Simulation summary

Crystal, Space group, System, Theory, D(E) averaged from about 0.2 eV below to about 0.2 eV above E_F [states/eV per atom], E(ε) − E(0) [meV atom⁻¹], Uniaxial stress σ (positive in tension) [GPa]
tantalum nitride Ta4N3, "I4/mmm, No. 139", "+2.4% [001] uniaxial strain, lateral dimensions fixed", HSE06, 0.229, 12.98, 14.04